DFT results

At the transition-state theory on rev-vdW-DF2//r2SCAN+rVV10 level, the reaction O-H* + MoCp2H2 → O-MoH(C5H5)2* + H2 (MoCp2H2 = bis(cyclopentadienyl)dihydridomolybdenum) at a full inhibitor layer of bis(dimethylamino)dimethylsilane (bound by SiMe2(NMe2)2 + H* → SiC4H12N* + C2H7N; 2.1 per nm²) on amorphous SiO2 with 4.1 OH per nm² (1.45 nm² cell, gas at 10 Pa) (remark: not checked against measurements; one patch of a glass that a learned potential made; the separated products may be too high; the slab has a lower form; with estimated vibrations) shows an Arrhenius desorption energy E_des of the gaseous product, T = 250 °C of 0.08 eV and a common logarithm of k_des in s⁻¹ for the volatile product at 250 °C of 11.6.